Calculated properties

We ran r2SCAN+U on rhombohedral Nb3Ti3Fe2Ba7KO24 (R3m, no. 160) and found that its largest atomic moment is 4.02 μB and its lead of parallel spins over the best other order is -14 meV per magnetic atom. When GdMnNi2Sb2 (I-42d) is calculated with r²SCAN, the largest atomic moment is 7.05 μB, the magnetisation is 0.29 T, the size of the spin polarisation at Fermi level is 67 % and the lead of parallel spins over the best other order is -15 meV per magnetic atom. We ran r2SCAN+U on KMn2FeO6 (P-31m) (remark: the magnetic order is undecided) and found that its largest atomic moment is 3.94 μB, its magnetisation is 0.08 T and its lead of parallel spins over the best other order is -41 meV per magnetic atom. We ran r²SCAN on tetragonal RuBe6O8 (P-42m, no. 111) and found that its largest atomic moment is 1.01 μB, its magnetisation is 0.00 T and its lead of parallel spins over the best other order is -4 meV per magnetic atom. We ran r2SCAN+U on monoclinic PdNiMgO4 (P2/m, no. 10) and found that its largest atomic moment is 1.72 μB, its magnetisation is 0.00 T and its lead of parallel spins over the best other order is -4 meV per magnetic atom. When cubic Ni4MnMgGe2 (Fd-3m, no. 227) is calculated with r²SCAN, the largest atomic moment is 3.62 μB, the magnetisation is 0.53 T, the size of the spin polarisation at Fermi level is 34 % and the lead of parallel spins over the best other order is 25 meV per magnetic atom. When Fe6GeTe4Se4 (C222) is calculated with r²SCAN, the largest atomic moment is 3.10 μB, the magnetisation is 0.00 T and the lead of parallel spins over the best other order is -300.8 meV per magnetic atom. We ran r²SCAN on tetragonal TiSr8Sb (P4/nmm, no. 129) and found that its largest atomic moment is 0.93 μB and its size of the spin polarisation at Fermi level is 8 %. When tetragonal VTa2O6 (P42/mnm, no. 136) is calculated with HSEsol, the largest atomic moment is 2.13 μB, the magnetisation is 0.00 T and the lead of parallel spins over the best other order is -10 meV per magnetic atom. We ran r²SCAN on monoclinic TiCr2O5 (C2/c, no. 15) and found that its largest atomic moment is 2.31 μB, its magnetisation is 0.00 T and its lead of parallel spins over the best other order is -36 meV per magnetic atom. We ran r²SCAN on rhombohedral Cu2YGdO4 (R-3m, no. 166) and found that its largest atomic moment is 6.85 μB, its magnetisation is 0.00 T and its lead of parallel spins over the best other order is -5 meV per magnetic atom. We ran r²SCAN on rhombohedral Cu3Ni5Mn2Gd2 (R3m, no. 160) and found that its largest atomic moment is 7.10 μB, its magnetisation is 0.32 T, its size of the spin polarisation at Fermi level is 42 % and its lead of parallel spins over the best other order is -37 meV per magnetic atom. When tetragonal CrGeMoO6 (P42nm, no. 102) is calculated with r2SCAN+U, the largest atomic moment is 2.39 μB, the magnetisation is 0.00 T and the lead of parallel spins over the best other order is -10 meV per magnetic atom. When Mg2TiO3 (P-3m1) is calculated with r2SCAN+U, the largest atomic moment is 1.21 μB and the magnetisation is 0.00 T. When cubic FeWTa2 (Fm-3m, no. 225) is calculated with r²SCAN (remark: the magnetic order is undecided), the largest atomic moment is 1.66 μB, the magnetisation is 0.00 T, the size of the spin polarisation at Fermi level is 0.00 % and the lead of parallel spins over the best other order is -3 meV per magnetic atom. When MnTi2O5 (Cmcm) is calculated with r2SCAN+U, the largest atomic moment is 4.07 μB, the magnetisation is 0.00 T and the lead of parallel spins over the best other order is -12 meV per magnetic atom. We ran r²SCAN on tetragonal Co8TlK2Te8 (P4/mmm, no. 123) and found that its largest atomic moment is 2.02 μB, its magnetisation is 0.00 T, its size of the spin polarisation at Fermi level is 0.00 % and its lead of parallel spins over the best other order is -26 meV per magnetic atom. When monoclinic chromium tantalate (P2/m, no. 10) is calculated with r2SCAN+U (remark: the magnetic order is undecided), the largest atomic moment is 2.47 μB, the magnetisation is 0.26 T and the lead of parallel spins over the best other order is -3 meV per magnetic atom. We ran r²SCAN on cubic OsV3N (Pm-3m, no. 221) and found that its largest atomic moment is 0.52 μB, its magnetisation is 0.00 T, its size of the spin polarisation at Fermi level is 0.00 % and its lead of parallel spins over the best other order is -8 meV per magnetic atom. When orthorhombic CoFe3Pa2 (Pmna, no. 53) is calculated with r²SCAN (remark: the magnetic order is undecided), the largest atomic moment is 2.48 μB, the magnetisation is 0.04 T and the size of the spin polarisation at Fermi level is 4 %. We ran r²SCAN on tetragonal In2NbTi2Ca (P4/mmm, no. 123) and found that its largest atomic moment is 0.72 μB, its magnetisation is 0.00 T, its size of the spin polarisation at Fermi level is 0.00 % and its lead of parallel spins over the best other order is -12 meV per magnetic atom. When tetragonal ordered Sc3Ru4In0.8Ga0.2 (I4/m, no. 87) is calculated with r²SCAN (remark: the magnetic order is undecided), the largest atomic moment is 0.21 μB, the magnetisation is 0.06 T, the size of the spin polarisation at Fermi level is 27 % and the lead of parallel spins over the best other order is 2 meV per magnetic atom. We ran r2SCAN+U on Mn2PtO6 (P21212) and found that its largest atomic moment is 2.56 μB, its magnetisation is 0.00 T and its lead of parallel spins over the best other order is -11 meV per magnetic atom. When orthorhombic V2NaO5 (Pmmn, no. 59) is calculated with r2SCAN+U, the largest atomic moment is 0.39 μB, the magnetisation is 0.00 T and the lead of parallel spins over the best other order is -8 meV per magnetic atom.